Computed values

Crystal	Space group	System	Functional	Remark	²⁹Si Fermi contact term [MHz]	Silicon-29 dipolar hyperfine coupling constant (A∥ − A$_{iso}$)/2 [MHz]
diamond cubic Si	Fd-3m	W on Si's site, charge -1, spin 1/2, about D2d symmetry, nucleus: Si with 4 Si at 2.35 to 2.36 Å, 4.52 Å from the atom with the most spin, mean of 8 alike	hybrid DFT (HSE06)	the isotropic part lacks core polarization	1.57	-0.18
4H-CSi	-	magnesium at the silicon position neighboring a carbon-on-silicon antisite defect, 4H polytype, charge 0, spin 1, on the hexagonal site of Si and the quasi-cubic site of Si, about C1 symmetry, nucleus: Si with 4 C at 1.82 to 1.89 Å, 1.86 Å from the atom with the most spin	PBEsol on HSE06 geometries	the ground state is unsure; the isotropic part lacks core polarization	15.7	0.17
β-Si3N4	P63/m	O on N's site next to Si on N's site, charge -1, spin 1/2, on the N site with 3 Si at a mean 1.74 Å and the N site with 3 Si at a mean 1.74 Å, about C1 symmetry, nucleus: Si with 3 Si at 2.17 to 2.19 Å, part of the defect, 2.54 Å from the atom with the most spin	DD-PBE0 on HSE06 geometries	the isotropic part lacks core polarization	-141	8.92
sinoite (N$_{2}$OSi$_{2}$)	-	phosphorus at the silicon position neighboring fluorine at the oxygen position, charge -1, spin 1/2, about C1 symmetry, nucleus: Si with 1 O at 1.63 Å and 3 N at 1.70 to 1.73 Å, 4.7 Å from the atom with the most spin	r2SCAN on HSE06 geometries	this charge is never the stable one; the isotropic part lacks core polarization	-50.3	-2.45
α-quartz O$_{2}$Si	-	lithium in an interstitial position neighboring tin at the silicon position, charge 0, spin 1/2, about C1 symmetry, nucleus: Si with 4 O at 1.59 to 1.62 Å, 3.22 Å from the atom with the most spin	DD-PBE0 on HSE06 geometries	the isotropic part lacks core polarization	-3.83	-1.28